With PBEsol+DMFT, we obtain for Fe2Pd2Ni3 (C2/m) (+0.8% biaxial strain in the (001) plane) a largest lasting moment of a d shell in the paramagnet of 2.608 μB and a largest instantaneous moment of a d shell of 2.808 μB. Calculations on IrRu3Zr2 (R-3m) with PBEsol+DMFT yield a largest lasting moment of a d shell in the paramagnet of 0.180 μB, a largest instantaneous moment of a d shell of 1.564 μB and a mass enhancement of the quasiparticles of 1.158. With PBEsol+DMFT, we obtain for LiNbPt2 (P4/mmm) (-1% equibiaxial strain in (001)) a largest lasting moment of a d shell in the paramagnet of 0.112 μB, a largest instantaneous moment of a d shell of 1.721 μB and a mass enhancement of the quasiparticles of 1.067. Calculations on CoFeRh8 (Cmmm) with PBEsol+DMFT yield a largest lasting moment of a d shell in the paramagnet of 2.382 μB and a largest instantaneous moment of a d shell of 2.714 μB. Calculations on Co2IrZr3 (P-3m1) with PBEsol+DMFT (remark: not the ground state) yield a largest lasting moment of a d shell in the paramagnet of 0.765 μB, a largest instantaneous moment of a d shell of 1.551 μB and a mass enhancement of the quasiparticles of 1.808. Calculations on FeMnSi2Y (C2) with PBEsol+DMFT yield a largest lasting moment of a d shell in the paramagnet of 1.915 μB and a largest instantaneous moment of a d shell of 2.569 μB. With PBEsol+DMFT, we obtain for Mo (Im-3m) a largest lasting moment of a d shell in the paramagnet of 0.047 μB, a largest instantaneous moment of a d shell of 1.750 μB and a mass enhancement of the quasiparticles of 1.103. With PBEsol+DMFT, we obtain for CuSe (I4/m) a largest lasting moment of a d shell in the paramagnet of 0.010 μB, a largest instantaneous moment of a d shell of 0.436 μB and a mass enhancement of the quasiparticles of 1.008. With PBEsol+DMFT, we obtain for MnTe (I-4m2) a largest lasting moment of a d shell in the paramagnet of 4.800 μB and a largest instantaneous moment of a d shell of 4.821 μB. With PBEsol+DMFT, we obtain for ZrCo2Si2 (I4/mmm) a largest lasting moment of a d shell in the paramagnet of 0.117 μB, a largest instantaneous moment of a d shell of 1.351 μB and a mass enhancement of the quasiparticles of 1.212. With PBEsol+DMFT, we obtain for La2MnNi3Si4 (P-4m2) a largest lasting moment of a d shell in the paramagnet of 2.689 μB and a largest instantaneous moment of a d shell of 3.092 μB. Calculations on CoGePtSi (Pmc21) with PBEsol+DMFT yield a largest lasting moment of a d shell in the paramagnet of 0.068 μB, a largest instantaneous moment of a d shell of 1.337 μB and a mass enhancement of the quasiparticles of 1.185.